Computed values

According to r2SCAN+rVV10, the tantalum carbide (100)/iridium(100) interface has a W_sep of 3.76 J m⁻², a shortest film–substrate distance of 2.24 Å and a junction contact potential of -2.04 eV.
According to r2SCAN+rVV10, the arsenic triselenide (010)/strontium nitride bromide (10-14) interface has a W_sep of 0.531 J m⁻², a shortest film–substrate distance of 3.09 Å and an interface dipole of 1.12 eV.
According to r2SCAN+rVV10, the Nb3Pt(110)/dicalcium aluminate (010) interface (remark: this method failed a lab check: work of separation) has a W_sep of 2.26 J m⁻².
According to r2SCAN+rVV10, the zirconium nitride (100)/copper(110) interface, fit 4 has a W_sep of 2.09 J m⁻², a shortest film–substrate distance of 2.10 Å and a junction contact potential of -2.40 eV.
According to r2SCAN+rVV10, the Ti5Si4(100)/terbium(10-11) interface has a W_sep of 3.11 J m⁻², a shortest film–substrate distance of 2.81 Å and a junction contact potential of 0.557 eV.
At the r2SCAN+rVV10 level, the tin(110)/cobalt monogermanide (110) interface, fit 2 shows a W_sep of 2.56 J m⁻², a shortest film–substrate distance of 2.50 Å and a junction contact potential of -0.395 eV.
At the r2SCAN+rVV10 level, the gold(110)/boron arsenide (110) interface (remark: this method failed a lab check: work of separation) shows a W_sep of 1.60 J m⁻².
At the r2SCAN+rVV10 level, the gallium antimonide (110)/barium zirconate (110) interface, fit 4 shows a W_sep of 0.707 J m⁻², a shortest film–substrate distance of 1.90 Å and an interface dipole of 1.47 eV.
At the r2SCAN+rVV10 level, F-43m AlSb(110) on I-42d CuGaS2(110) shows a W_sep of 0.606 J m⁻², a shortest film–substrate distance of 2.29 Å and an interface dipole of -0.451 eV.
At the r2SCAN+rVV10 level, the NaInSe2(10-14)/gallium arsenide (110) interface shows a W_sep of 0.563 J m⁻², a shortest film–substrate distance of 2.58 Å and an interface dipole of -1.13 eV.
At the r2SCAN+rVV10 level, the aluminum(111)/zirconium dodecaboride (110) interface shows a W_sep of 2.56 J m⁻², a shortest film–substrate distance of 2.20 Å and a junction contact potential of -0.0993 eV.
According to r2SCAN+rVV10, the Ta4AlC3(0001)/ruthenium(10-11) interface, fit 3 has a W_sep of 5.87 J m⁻², a shortest film–substrate distance of 2.44 Å and a junction contact potential of -0.133 eV.